| crystal | symmetry | system | theory | remark | result |
|---|---|---|---|---|---|
| CdZn₄S₃Se₂ | #119 | (100) surface plane, 3.9-Å-thick slab | DFT (r2SCAN) | - | E_vac − E_VBM 5.70 eV |
| γ′-Ni3Al | Pm-3m | Zn substituting for Ni, 1 in 24 | DFT-PBEsol | - | energy of substitution -0.11 eV |
| Cu₃AsS₂Se₂ | #42 | - | hybrid DFT (HSE06) | - | average DOS within approximately ±0.4 eV of the Fermi level 0.018 states/eV per atom |
| La₃LuCo₂Sn₅ | #8 | - | PET-OMat-S (machine-learned potential) | - | polycrystalline transverse sound velocity 1.961 km s⁻¹; θD from elastic constants 221.8 K |
| Pb₆CdSnS₈ | #10 | neutral lead-site vacancy (site 1 of 4), calculated in a cell of 32 atoms | M06-2X | - | calculated largest spacing between adjacent energy levels near the Fermi level 2.939 eV; calculated energy separation between the highest filled and lowest empty states 2.939 eV |
| Pd₇Cu₄In | #2 | - | SevenNet-0 (machine-learned potential) | - | Voigt–Reuss–Hill shear modulus 28.17 GPa; Hill-averaged Young's modulus 79.50 GPa; Poisson's ratio (Voigt–Reuss–Hill average) 0.411; longitudinal sound velocity vl (polycrystalline) 4.233 km s⁻¹; polycrystalline transverse sound velocity 1.645 km s⁻¹; θD from elastic constants 226.1 K |
| Ir4Sb4SeS3 | R3 | - | hybrid DFT (HSE06) | - | excess enthalpy over a mechanical mixture of P213 IrSbSe and P213 IrSbS 9.084 meV/atom |
| Zr5TiN6 | C2/m | Nb substituting for Zr (site 1 of 3), 1 in 15 | DFT (r2SCAN) | doubtful | energy of substitution 1.48 eV |
| SnI₂O₆F₂ | - | substitutional chlorine impurity at the oxygen site (site 1 of 3) in a sheet, 1/18 substitution | hybrid DFT (HSE06) | doubtful | E_vac − E_VBM 6.87 eV |
| V₃Mo₂Ru | #65 | - | r2SCAN+D3(BJ)-ATM | - | average DOS within approximately ±0.4 eV of the Fermi level 0.570 states/eV per atom |
| MgAg₁₂Sn₃ | #123 | neutral silver-site vacancy (site 1 of 5), relative to the pure elements, supercell of 32 atoms | PET-OMat-S (machine-learned potential) | - | defect formation enthalpy ΔHf 0.90 eV |
| CrTi₂ZrN₄ | #123 | neutral titanium antisite on the zirconium site, calculated in a cell of 32 atoms | hybrid DFT (HSE06) | doubtful | total magnetic moment per cell 11.83 μ_B |
| W₅Ag₃ | #71 | (100) surface plane, 8.3-Å-thick slab | TM | doubtful: it includes the strain energy of another functional's geometry | surface energy 2.96 J/m^2 |
| Mg₃Ni₂In₂ | #166 | neutral nickel antisite on the magnesium site (14-fold site), relative to the pure elements, supercell of 28 atoms | vdW-DF-C09 | doubtful: it includes the strain energy of another functional's geometry | defect formation enthalpy ΔHf 0.40 eV |
| LaRu₂AlO₆ | #31 | substitutional barium impurity at the lanthanum site, 1/4 substitution | hybrid DFT (HSE06) | - | average DOS within approximately ±0.4 eV of the Fermi level 0.224 states/eV per atom |
| CaSn₂ | - | (101̄0)-oriented slab, around 12 Å in thickness | HSEsol | - | calculated band-gap energy 0.00 eV |
| Zn₂In₃ | #194 | substitutional aluminum impurity at the indium site (10-fold site), 1/18 substitution | DFT-PBEsol | - | average DOS within approximately ±0.4 eV of the Fermi level 0.365 states/eV per atom |
| BaPt₂InSn | #11 | (010) surface plane, 9.3-Å-thick slab | DFT-PBEsol | - | surface energy 0.85 J/m^2 |
| BaNiGa₂ | #63 | (001) surface plane, 3.5-Å-thick slab | hybrid DFT (HSE06) | doubtful: the k-mesh, or the interpolation on it, may be too coarse | average DOS within approximately ±0.2 eV of the Fermi level 0.434 states/eV per atom |
| Sb₄STe₅ | #6 | substitutional bismuth impurity at the tellurium site (site 5 of 5), doped with 5% bismuth | vdW-DF-cx | - | calculated largest spacing between adjacent energy levels near the Fermi level 0.232 eV; calculated energy separation between the highest filled and lowest empty states 0.000 eV |
| L12 MnPd₃ | - | (111) surface plane, 4.4-Å-thick slab | DFT-PBEsol | - | surface energy 1.70 J/m^2 |
| V₄N₂PAs | #187 | - | optB88-vdW | - | average DOS within approximately ±0.2 eV of the Fermi level 0.698 states/eV per atom |
| Cu2ZnI4 | I-42m | neutral I-on-Cu antisite, 35-atom cell, from the pure elements | r2SCAN+D3(BJ)-ATM | - | defect formation enthalpy ΔHf 1.26 eV |
| CaPdPtGe₂ | #129 | (100) surface plane, 8.6-Å-thick slab | SG4 | - | average DOS within approximately ±0.2 eV of the Fermi level 0.561 states/eV per atom |
| NaSr₃Sb₂H | #71 | (100) surface plane, 11.8-Å-thick slab | DFT (LDA) | doubtful: it includes the strain energy of another functional's geometry | surface energy 1.03 J/m^2 |
| Pb5S3Se2 | C2/m | (100) surface, 12.2 Å film | r2SCAN+SOC | - | E_vac − E_VBM 5.11 eV |
| CrAsTe | #29 | - | HSE12 | - | calculated band-gap energy 1.27 eV |
| La₃YGa₄ | #123 | neutral lanthanum-site vacancy (14-fold site), calculated in a cell of 32 atoms | vdW-DF2 | - | average DOS within approximately ±0.4 eV of the Fermi level 0.803 states/eV per atom |
| Ag3SI | R3 | Te substituting for I, 1 in 9 | DFT (LDA) | doubtful: it includes the strain energy of another functional's geometry | energy of substitution 1.20 eV |
| pyrochlore Ca₂Ta₂O₇ | - | substitutional erbium impurity at the calcium site, 1/8 substitution | DFT-PBEsol | - | lattice parameter along the a axis 10.40 angstrom; average distance from the dopant site to its 2 nearest neighbors 2.229 angstrom; atomic volume change ΔΩ/Ω0 -0.151 % |
| Ge₅C₃ | #121 | - | BEEF-vdW | - | electron effective mass m* 0.09 m_e |
| CoSeBr | Pmmn | sheet, 1 layer | HISS | doubtful: this k-mesh is coarse for a metal | WF 6.84 eV |